Calculated properties

According to r2SCAN meta-GGA, TaFeGa₅ in P4/mmm has an electronic DOS in a window of about ±0.2 eV centered on the Fermi energy of 0.465 states/eV per atom.